Computed values

Task: estimate the PET-MAD-S 1.6 (machine-learned potential) result for Ca4SSe4Sr2Te in C2, #5.
Answer: transverse speed of sound in a polycrystal 2.817 km/s and elastic Debye temperature 305.2 K

Task: estimate the BEEF-vdW result for AlAs2Ga2P in I-4m2, #119.
Answer: transverse speed of sound in a polycrystal 3.174 km/s and elastic Debye temperature 368.9 K

Q: What does PET-MAD-S 1.6 (machine-learned potential) give for Ba2Ca4Mg3Sr3 in C2/m, #12?
A: The transverse speed of sound in a polycrystal is 1.853 km/s and the elastic Debye temperature is 173.7 K.

Task: estimate the DFT (PBEsol) result for Ca2N3Ta in C2/c, #15.
Answer: transverse speed of sound in a polycrystal 3.118 km/s and elastic Debye temperature 420.7 K

Q: What does HSE06 hybrid DFT give for PdNi2Al in P4/mmm?
A: The transverse speed of sound in a polycrystal is 2.799 km/s and the elastic Debye temperature is 399.6 K.

Task: estimate the MACE-MPA-0 (machine-learned potential) result for KRbPdH2 in Cmcm.
Answer: transverse speed of sound in a polycrystal 1.380 km/s and elastic Debye temperature 162.8 K

Q: What does DFT (PBEsol) give for Cd3In2N8P2Zn in P1, #1?
A: The transverse speed of sound in a polycrystal is 3.150 km/s and the elastic Debye temperature is 449.0 K.

Task: estimate the DFT (PBEsol) result for Mg3HgO4 in C2/m.
Answer: transverse speed of sound in a polycrystal 3.051 km/s and elastic Debye temperature 461.4 K

Q: What does DFT (PBEsol) give for F4H2K2MgZn in I4/mmm, #139?
A: The transverse speed of sound in a polycrystal is 3.001 km/s and the elastic Debye temperature is 419.8 K.

Q: What does DFT (PBEsol) give for LiMg2NS in P4/mmm?
A: The transverse speed of sound in a polycrystal is 5.228 km/s and the elastic Debye temperature is 723.6 K.

Task: estimate the EAM (force field) result for W3Pt6CoCu2 in Cmmm.
Answer: transverse speed of sound in a polycrystal 1.634 km/s and elastic Debye temperature 224.5 K

Q: What does PET-OMAD-S (machine-learned potential) give for Ti4IrPt3Ge4 in P-43m?
A: The transverse speed of sound in a polycrystal is 2.216 km/s and the elastic Debye temperature is 287.2 K.